Simulation summary

Within GGA-PBE, a neutral Ge monovacancy (site 4 of 5) in Ge7Si [Pmm2, no. 25] (under +3% of biaxial strain in the (100) plane ({110} on the underlying cubic axes), 32-atom cell) is found to have a computed E_gap (HOMO-LUMO) of 0.000 eV.

Within optB88-vdW, the neutral Te self-interstitial in Mo4STe7 [P3m1, no. 156] (36-atom cell) is found to have a computed E_gap (HOMO-LUMO) of 0.000 eV.

Within GGA-PBE, InGa3AlAs5 [Cm, no. 8] is found to have a computed E_gap (HOMO-LUMO) of 0.026 eV.

Within GGA-PBE, a neutral Sb-on-Ga antisite (next to 1 P and 3 Sb) in In2GaP2Sb [P3m1, no. 156] (36-atom cell) is found to have a computed E_gap (HOMO-LUMO) of 0.000 eV.

C substituting for N (site 1 of 2) in Ti4N4SO [Cm] (1 in 12) was studied in HSE06+D3(BJ), where its computed E_gap (HOMO-LUMO) equals 1.593 eV, its total spin magnetic moment of the cell equals 1 μB and its maximum atom-resolved spin moment equals 0.383 μB.

Cd substituting for Ga in zinc-blende GaSb [F-43m] (12.5% Cd) was studied in r²SCAN, where its computed E_gap (HOMO-LUMO) equals 0.000 eV.

A neutral Ir monovacancy in iridium monosilicide [P2_13, no. 198] (32-atom cell) was studied in PW91, where its computed E_gap (HOMO-LUMO) equals 0.000 eV.

A neutral Te interstitial in PdTe2 [Pa-3] (24-atom cell) was studied in GGA-PBEsol, where its computed E_gap (HOMO-LUMO) equals 0.000 eV.

A substitutional F impurity at the O site in cadmium oxide [P4_2/mnm, no. 136] (1 in 16) was studied in LDA, where its computed E_gap (HOMO-LUMO) equals 0.000 eV.

Within HSEsol, a substitutional vanadium impurity at the Ti site in HfZr2TiO8 [I-4, no. 82] (1 in 4) is found to have a computed E_gap (HOMO-LUMO) of 2.702 eV, a total spin magnetic moment of the cell of 1 μB and a maximum atom-resolved spin moment of 0.958 μB.

A substitutional Bi impurity at the Ge site (next to 4 Ge) in Si3Ge5 [P-43m, no. 215] (1 in 20) was studied in GGA-PBE, where its computed E_gap (HOMO-LUMO) equals 0.000 eV.

A substitutional Ge impurity at the Ga site (site 1 of 2) in In2Ga2Se3Te [P3m1, no. 156] (under -3% of biaxial strain in the (0001) plane (on the ordered crystal's own axes), 25% Ge) was studied in PBE+D3(BJ), where its computed E_gap (HOMO-LUMO) equals 0.000 eV.

A substitutional Ge impurity at the Sb site in AlGa3Sb4 [P-43m, no. 215] (6.25% Ge) was studied in GGA-PBE, where its computed E_gap (HOMO-LUMO) equals 0.000 eV.

Within HSE06, a neutral In vacancy (site 3 of 4) in In4P3Sb [P3m1] (32-atom cell) (remark: doubtful: the moment doesn't fit the electron count, so bands are partly filled on this k-mesh) is found to have a computed E_gap (HOMO-LUMO) of 0.000 eV, a total spin magnetic moment of the cell of 2 μB and a maximum atom-resolved spin moment of 0.433 μB.

P substituting for Se (site 1 of 5) in SnSSe [P3m1] (20% P) was studied in SCAN, where its computed E_gap (HOMO-LUMO) equals 0.000 eV.

Within PW91, a substitutional Hg impurity at the In site (site 1 of 2) in In2AlGaSb4 [R3m, no. 160] (1 in 8) is found to have a computed E_gap (HOMO-LUMO) of 0.000 eV.

Within LDA, ZrSSe [Imma] is found to have a computed E_gap (HOMO-LUMO) of 0.030 eV.

A neutral Al vacancy in MgAl2O4 spinel [Fd-3m] (28-atom cell) was studied in LDA, where its computed E_gap (HOMO-LUMO) equals 0.000 eV.

Within AM05, a neutral Ge monovacancy (site 4 of 15) in SnGe15 [P3m1, no. 156] (48-atom cell) is found to have a computed E_gap (HOMO-LUMO) of 0.000 eV.

InGaSe2 [P3m1] was studied in LDA, where its computed E_gap (HOMO-LUMO) equals 0.110 eV.

Within PBE+rVV10L, a substitutional Sn impurity at the Ga site (site 1 of 6) in In2Ga6Te3Se5 [P3m1, no. 156] (16.7% Sn) is found to have a computed E_gap (HOMO-LUMO) of 0.000 eV.

A substitutional Se impurity at the Sb site (site 3 of 5) in Ga4AlSb5 [Cm, no. 8] (1 in 15) was studied in GGA-PBEsol, where its computed E_gap (HOMO-LUMO) equals 0.000 eV.

Within PBE0@PBE, a neutral F monovacancy (site 1 of 3) in cesium tetrafluorobromate [Immm, no. 71] (24-atom cell) is found to have a computed E_gap (HOMO-LUMO) of 3.482 eV, a total spin magnetic moment of the cell of 1 μB and a maximum atom-resolved spin moment of 0.374 μB.

A neutral F monovacancy in matlockite (PbFCl) [P4/nmm, no. 129] (24-atom cell) was studied in HSE06@PBE (remark: doubtful), where its computed E_gap (HOMO-LUMO) equals 0.682 eV.

Within PBEsol+D3(BJ), a neutral In monovacancy (site 1 of 3) in In3GaAl2P6 [P3m1, no. 156] (36-atom cell) is found to have a computed E_gap (HOMO-LUMO) of 0.000 eV.

Within WC, RuAl2 [I4/mmm, no. 139] is found to have a computed E_gap (HOMO-LUMO) of 0.000 eV.

A neutral Cd vacancy (next to 4 Te) in Cd3SeTe2 [P63mc] (36-atom cell) was studied in GGA-PBE (remark: doubtful: the moment doesn't fit the electron count, so bands are partly filled on this k-mesh), where its computed E_gap (HOMO-LUMO) equals 0.000 eV.

Within PBE0, a neutral As monovacancy (next to 3 Al and 1 In) in InGaAlAs3 [P3m1, no. 156] (24-atom cell) (remark: doubtful: the step to a band edge, which was taken from another method's bands, may not hold here) is found to have a computed E_gap (HOMO-LUMO) of 0.000 eV.

A substitutional C impurity at the N site (site 1 of 8) in Ge3Si3N8 [Cc, no. 9] (1 in 16) was studied in HSE06@PBE, where its computed E_gap (HOMO-LUMO) equals 2.286 eV, its total spin magnetic moment of the cell equals 1 μB and its maximum atom-resolved spin moment equals 0.251 μB.

Within HSE06, a neutral As monovacancy in In3P2As [P3m1, no. 156] (24-atom cell) is found to have a computed E_gap (HOMO-LUMO) of 0.000 eV.

Within GGA-PBEsol, a substitutional C impurity at the Ge site in zinc-blende SiGe (3.7% C) is found to have a computed E_gap (HOMO-LUMO) of 0.030 eV.

Within rev-vdW-DF2, a neutral W monovacancy (next to 3 Se and 3 Te) in W2Mo2SeTe7 [P3m1, no. 156] (36-atom cell) (remark: doubtful: the moment doesn't fit the electron count, so bands are partly filled on this k-mesh) is found to have a computed E_gap (HOMO-LUMO) of 0.000 eV.